With HSE06 ΔSCF on r2SCAN+rVV10 geometries, we obtain for a C atom (in a molecule with no bond to the surface; bonded to 3 H and C; C-C 1.51 Å; one of 3 alike) of intact adsorbed Hf(NEtMe)4 on α-cristobalite SiO2(101) with 4.9 single silanols per nm² (coverage 0.61 per nm²) (remark: its lab check passed, but had no case like this; at best metastable, as a reacted form is lower) a C 1s binding energy (referenced to the vacuum level of the adsorbate-free surface, calibrated to one measured line) of 289.89 eV.

Calculations on the Cu_Hf defect in monoclinic hafnium oxide (P2_1/c) (charge 0, spin 1/2, about C1 symmetry, nucleus: O with 3 Hf at 2.07 to 2.15 Å, 2.66 Å from the atom with the most spin) with r2SCAN on HSE06 geometries (remark: a lower, rearranged state exists) yield a quadrupolar coupling constant χ of oxygen-17 of 1.02 MHz and a net spin within the atom's Voronoi cell of 0.033 electrons.

With transition-state theory on r2SCAN-D4//PBE0-D3(BJ), we obtain for the gas-phase reaction RuCpEt(CO)2 + HF → RuEtF(CO)2 + CpH (remark: not checked against measurements; the saddle lies below the separated products; the barrier from the reactants' complex may be much higher) a log10 k_eff (s⁻¹) per molecule at 100 Pa co-reactant pressure and 200 °C of -4.9, a log10 k_eff (s⁻¹) per molecule at 100 Pa co-reactant pressure and 300 °C of -3.6 and a log10 k_eff (s⁻¹) per molecule at 100 Pa co-reactant pressure and 400 °C of -2.7.

With HSE06 on r2SCAN+rVV10 geometries, we obtain for a substrate-free Hf0.5Zr0.5O2 film 8 cation layers thick, cut parallel to the (110) plane of the tetragonal P42/nmc crystal (hkl relative to a 3.6 Å × 3.6 Å × 5.2 Å cell, alternating Hf and Zr cation planes, unpassivated) (remark: not checked against measurements; it may have no barrier to the lower form; only metastable) an E_surf (mean of both faces) of 1.63 J m-2, a total energy relative to the bulk m-phase (P21/c) of 457.5 meV per cation and a magnitude of the vacuum-level offset between the two faces of 0.01 eV.